DFT results

Compound  Symmetry  Theory  E_form [eV atom⁻¹]
Ba₃MgTe₂S₃  P6₃/mcm  r2SCAN+rVV10  -1.92
orthorhombic lithium selenogallate  -  r2SCAN+rVV10  -1.04
Li₂CdCl₄  Pbam  r2SCAN+rVV10  -1.81
LiIrSe2  P63/mmc  r²SCAN  -0.70
Sn₂TeO₇  P2₁2₁2  r2SCAN+rVV10  -1.54
CsZr₃TiN₅  R3m  r2SCAN+rVV10  -1.65
LuPaO4  P4/mmm  r²SCAN  -3.98
BaTcSi  P4/nmm  PBE  -0.30